[DFT (r2SCAN)] ZrAl₃ (#139), F in an interstitial position (Fᵢ), D0_23 structure: relaxation volume (200-site supercell) = 13.2 Å³, distance from the defect atom to the nearest Al atom = 1.84 Å, Bader charge of the F defect atom = -1.08 e